* Mo(110), with half a layer of O in threefold hollows (2×1), etch step *Mo + *OH + HBr(g) → *Mo-Br + H2O(g) (HBr turning OH into H2O; once the site has reacted with 1 HBr), 1.12 nm² slab cell: r2SCAN+rVV10 length of the new Mo-Br bond in the product 2.69 Å
* amorphous 2:3:1 indium-gallium-zinc oxide, Zn atom (bonded to 4 O; 3.14 Å from the defect) at an O vacancy holding two H (charge 0; as two H on metals; the missing O was bonded to 1 In and 2 Ga; nearest metals Ga at 1.8 Å, In at 2.1 Å, Ga at 2.5 Å, Zn at 3.3 Å and Ga at 3.4 Å): r2SCAN (remark: not checked against measurements; a learned potential made the glass; with the core hole its sign may differ) initial-state Zn 1s binding-energy shift (relative to its element's mean in the defect-free film) 0.16 eV, initial-state Zn 1s binding-energy shift (relative to the same atom without the defect) -0.12 eV
* amorphous 3:2:1 indium-gallium-zinc oxide, In atom (bonded to 5 O and 1 H; to 5 O without the defect; 1.97 Å from the defect) at an O vacancy holding one H (charge +1; as H on metal; the missing O was bonded to 2 In and 2 Ga; nearest metals Ga at 2.1 Å, In at 2.2 Å, In at 2.2 Å, Ga at 2.4 Å and In at 3.5 Å): r2SCAN (remark: such values missed their lab check, which had only other elements; a learned potential made the glass) quadrupole coupling C_Q of ¹¹⁵In -211 MHz, field-gradient asymmetry η 0.25
* initially adsorbate-free monoclinic HfO₂(1̄11) after uptake of 0.8 HCl per nm², 1.31 nm² slab cell: RPBE//r2SCAN+rVV10 shift of the vacuum level from the unmodified surface (against the potential deep in the slab) 0.10 eV
* HF-assisted hydrolysis of the Si–H bond of the silicon cluster model Si(SiH₃)₃-H in aqueous solution, 3 additional explicit water molecules, 1 M etchant, associative mechanism: r2SCAN-D4/SMD//B3LYP-D4 (remark: this method missed its lab check) Gibbs energy barrier at 25 °C (largest rise from the reactants or any minimum reached first) 124.0 kJ/mol, log10 of the Eyring rate per bond in s⁻¹ (25 °C, 1 mol/L of etchant) -8.9
* amorphous form of In₂O₃, In atom (bonded to 6 O; 3.44 Å from the defect) at interstitial H (charge -1; as H on metal; nearest metals In at 1.9 Å, In at 1.9 Å, In at 2.7 Å, In at 2.7 Å and In at 3.4 Å): LAK on r2SCAN geometries (remark: such values missed their lab check, which had only other elements; a learned potential made the glass; usually not the lowest form at this charge; includes a lasting rearrangement of the glass) quadrupole coupling C_Q of ¹¹⁵In -145 MHz
* reaction Cu(dmap)2* → Cu(CH3N(CH3)CH2C(CH3)O)(dmap)* + H* on Al-terminated θ-CuAl2(001) precovered with 3.8 CH3 per nm², 1.83 nm² cell, dmap: 1-dimethylamino-2-propoxide: rev-vdW-DF2 (remark: this method missed its lab check on clean surfaces' barriers; the barrier may be too high, as the path starts above the reactants' lowest state; the surface itself rearranges; the layer rearranges into a higher form than its reference, and a lower one may exist; the search may have missed a lower arrangement of the layer; it binds differently on the clean surface) energy of the transition state less that on the clean surface, both relative to the gas 0.45 eV
* amorphous 2:1:2 indium-gallium-zinc oxide, O atom (neighbours Ga at 1.84 Å (which has 4 O), Ga at 1.90 Å (5 O), Zn at 1.96 Å (5 O)), undefected host, quenched structure no. 3: LAK ΔSCF on r2SCAN geometries (remark: not checked against measurements; a learned potential made the glass) core-level O 1s binding-energy shift (relative to its element's mean in the defect-free film) -0.14 eV
* monoclinic (P21/c) Hf0.5Zr0.5O2 with Al on 6.25% of the cation sites and Ta on 6.25% of the cation sites, stress-free, one quasi-random Hf14Zr14Al2Ta2O64 cell: LDA (remark: not checked against measurements) energy relative to the polar Pca21 phase -44.3 meV per formula unit
* hydrogenated amorphous silicon, with 10% H (modelled as H12Si108), one Ne atom, at one cell's lowest site, centred 2.47 Å from the nearest atom of the undisturbed glass, closest contact Ne to H 2.41 Å: rev-vdW-DF2 on r2SCAN+rVV10 geometries (remark: not checked against measurements; a learned potential made the glass; bonds of the glass change) solution energy (from the free gas, negative if bound) 0.23 eV
* dissociation of Ta(CH₃O)₂(NH)* into Ta(CH₃O)₂N* and H* on N-terminated ε-TaN(101̄1): rev-vdW-DF2 (remark: this method puts whole depositions too far uphill) reaction energy (each species adsorbed separately) -0.70 eV
* IrMo₂B₂ (space group Pnnm), at the r2SCAN equilibrium geometry, lattice constants ordered c < a < b: r2SCAN + spin-orbit coupling ballistic conductance per area (across the (001) plane) 0.431 ×10¹⁵ S/m², ballistic conductance per area (across the (100) plane) 0.341 ×10¹⁵ S/m², ballistic conductance per area (across the (010) plane) 0.502 ×10¹⁵ S/m², ballistic conductance per area (across the (110) plane) 0.430 ×10¹⁵ S/m², ballistic conductance per area (across the (101) plane) 0.419 ×10¹⁵ S/m², ballistic conductance per area (across the (011) plane) 0.445 ×10¹⁵ S/m²
* neutral Zn atom interacting with a neutral Xe atom in vacuum, lowest state identified, spin-unrestricted SCF: scalar-relativistic r2SCAN expectation value of S² (1.3 Å apart) 0.00, expectation value of S² (1.4 Å apart) 0.00, expectation value of S² (1.5 Å apart) 0.00, expectation value of S² (1.6 Å apart) 0.00, expectation value of S² (1.8 Å apart) 0.00, expectation value of S² (2 Å apart) 0.00
* amorphous SiO₂ with 4.1×10¹⁴ OH/cm², reaction OH* + Si(OH)(OtBu)3 → C12H27O4Si* + H2O (Si(OH)(OtBu)3 = tris(tert-butoxy)(hydroxy)silane), 1.45 nm² supercell, gas pressure 10 Pa: transition-state theory on HSE06-D3(BJ)//r2SCAN+rVV10 (remark: not checked against measurements; one patch of a glass that a learned potential made; the slab has a lower form; with estimated vibrations) Arrhenius activation energy of desorption of the gaseous product (250 °C) 0.61 eV, log10 of the rate constant of desorption of the gaseous product in s⁻¹ (250 °C) 6.3
* GaAs(110), with one OH on each top Ga and one H on each top As, etch step *Ga + *OH + HI(g) → *Ga-I + H2O(g) (HI turning OH into H2O), 1.35 nm² slab cell: RPBE//r2SCAN+rVV10 (remark: not checked against measurements; the surface is metastable, as it has a lower form) reaction energy (from the separated reactants to the separated products) -0.78 eV, reaction energy (from the separated reactants to the adsorbed products, before desorption) -0.95 eV, desorption energy of the gaseous product 0.16 eV
* β-Si₃N₄(0001) with surface densities of 6.0 nm⁻² for NH₂ and 6.0 nm⁻² for NH, band of the symmetric N-H stretch of weakly hydrogen-bonded NH2 bonded to Si (2 modes per cell) at the reacting site after the step N-H* + Si(nPr)Cl3 → N-Si(nPr)Cl2* + HCl, 1.5 nm² per periodic cell: r2SCAN+rVV10 (remark: such values missed their lab check in r2SCAN+rVV10; the product may have lower forms; rough for a hydrogen-bonded group) anharmonic wavenumber (Morse estimate) 3344 cm-1
* Si(100)-(2×1):F with F–Si–Si–F dimers, surface Si atom (bonded to F and 2 Si, and to N of the adsorbate; 1.3 Å below the adsorbate-free surface's top heavy atom) beside intact adsorbed SiMe3(NMe2), adsorption density 0.85 nm⁻²: HSE06 ΔSCF on r2SCAN+rVV10 geometries (remark: its lab check passed, but had no case like this) core-level Si 2p3/2 binding energy (from the vacuum level of the adsorbate-free surface, calibrated to one measured line) 107.22 eV, core-level Si 2p3/2 binding-energy shift (relative to the substrate's own line) 1.50 eV
* gas-phase DEA pathway of Ni(CO)₂ with Ni(CO)⁻ as the ionic fragment and CO as the neutral fragment: B2GP-PLYP-D3(BJ)//ωB97X-D3(BJ) (remark: not checked against measurements) thermochemical threshold energy at 0 K 1.38 eV
* the reaction SiF3N(CH3)2* → SiF2N(CH3)2* + F* on Si-terminated IrSi(011) (axes b < a < c): harmonic transition-state theory on RPBE//rev-vdW-DF2 (remark: the saddle is mainly another motion than the bond's breaking; the reactant is unbound in this method, so this means little) log10 of the forward rate constant in s⁻¹ (200 °C) 9.0, log10 of the forward rate constant in s⁻¹ (300 °C) 9.5, log10 of the forward rate constant in s⁻¹ (400 °C) 9.9
* adlayer of CH₃ on the Al termination of RuAl(100), slab cell with a surface area of 1.07 nm²: RPBE//rev-vdW-DF2 (remark: not checked against measurements; at best metastable in rev-vdW-DF2; a forced packing, past saturation) mean adsorption energy per adsorbate (negative if bound) (13.0 per nm²) -0.44 eV
* amorphous In-Ga oxide (In:Ga = 1:2), Ga atom (bonded to 4 O; 3.72 Å from the defect) at an O vacancy (charge 0; the missing O was bonded to 1 In and 2 Ga; nearest metals Ga at 1.4 Å, Ga at 2.0 Å, In at 2.1 Å, Ga at 3.4 Å and Ga at 3.4 Å): HSE06 on r2SCAN geometries (remark: such values missed their lab check; a learned potential made the glass; the sign means little, as η is near 1) quadrupole coupling C_Q of ⁷¹Ga 15.3 MHz
* gas-phase reaction SiMe2(NMe2)2 + H2O → SiMe2(NMe2)(OH) + HNMe2: transition-state theory on r2SCAN-D4//PBE0-D3(BJ) (remark: not checked against measurements; the barrier from the reactants' complex may be much higher) log10 of the rate per molecule in s⁻¹ under 100 Pa of the co-reactant (200 °C) -6.8, log10 of the rate per molecule in s⁻¹ under 100 Pa of the co-reactant (300 °C) -5.2, log10 of the rate per molecule in s⁻¹ under 100 Pa of the co-reactant (400 °C) -4.1
* polar o-HfO₂ with 6.25% of the cations replaced by Er and 1.56% of the O sites left vacant as compensation, film orientation (111), 0% biaxial strain, Hf₃₀Er₂O₆₃ simulation cell, one quasi-random structure: HSE06 on r2SCAN+rVV10 geometries (remark: not checked against measurements; 4f levels left out) calculated band gap (counting any defect levels) 4.9 eV
* interstitial H near the interface of amorphous HfO2 on amorphous InGaZnO4, 1.7 Å into the amorphous HfO2 from interface 1, bonded to 1 O at charge +1, bonded to 1 O at charge -1: HSE06 (remark: one site in one model; one charge is only metastable; the H stays a proton, with its electrons on the stack's own atoms; this method missed its lab check) transition level above valence band of amorphous InGaZnO4 (+1/-1) 3.37 eV, transition level below conduction band of amorphous InGaZnO4 (+1/-1) -0.74 eV, transition level above valence band of amorphous HfO2 (+1/-1) 3.06 eV, transition level below conduction band of amorphous HfO2 (+1/-1) 2.49 eV
* hydroxylated monoclinic ZrO2(-111), with 4.5 bridging OH per nm², reaction C4H12NSi* + H2 → C4H13NSi + H* at a full inhibitor layer of bis(dimethylamino)dimethylsilane (bound by SiMe2(NMe2)2 + H* → SiC4H12N* + C2H7N; 2.3 per nm²), 1.33 nm² cell: optB88-vdW//r2SCAN+rVV10 (remark: r2SCAN+rVV10 missed its lab check on layers' densities and losses) reaction energy (from the separated reactants to the separated products) 2.26 eV
* neutral Hf atom interacting with a neutral Au atom in vacuum, lowest-lying state found, rV(r)/(Z_1Z_2) in atomic units: scalar-relativistic r2SCAN (remark: not checked against measurements) screening function (1 Å apart) 0.00363
* LiB (space group P63/mmc): r2SCAN (remark: the lattice has imaginary phonons at 295 K in one or more functionals) lattice constant a 4.0231 Å, lattice constant c 3.0998 Å
* zinc-blende SiGe, rhodium substitutional on silicon (RhSi), an ordered alloy, charge -1, atom: Ge with 3 Si at 2.33 to 2.41 Å and 1 Rh at 2.36 Å, 2.4 Å from the defect: r2SCAN (remark: metastable, as the same atoms form a lower defect) Bader charge of Ge (ground state) -0.24 e, change in the Bader charge of Ge (from the perfect crystal) 0.11 e
* aqueous conversion of [CoF2(H2O)4]⁺ (octahedral, singlet) to [CoF2(H2O)4]⁺ (octahedral, quintet): ωB97M-V/SMD//B3LYP-D4 with 12 explicit outer waters and a learned potential's vibrations (remark: not checked against measurements; unsure by about 10 kJ/mol) standard Gibbs energy change at 25 °C 22.0 kJ/mol
* V_O with added H near the a-HfO₂/a-InGaZn₄O₇ interface, depth in a-HfO₂ = 1.0 Å, relative to interface 1: HISS (remark: one site in one model; shallow levels aren't counted; the passivant doesn't stay bonded at the defect; includes a wider rearrangement of the stack; its depth differs with its charge) stable charge across the gap of amorphous InGaZn4O7 3 e
* gaseous TaCl4(dmp), name: tetrachloro(3-dimethylaminopropyl)tantalum: ωB97M-V//ωB97X-D3(BJ) (remark: the ion is at best metastable) change in the cation's energy on relaxing from the neutral's geometry -1.16 eV
* ZrB2 (space group P6/mmm), AlB2-type structure, in shear on (10-11) along [-12-10], other stresses relaxed: r2SCAN distance between the Zr-B neighbours that the load stretches most (at 29.3% shear strain) 3.090 Å, distance between the Zr-B neighbours that the load stretches most (at 29.8% shear strain) 3.345 Å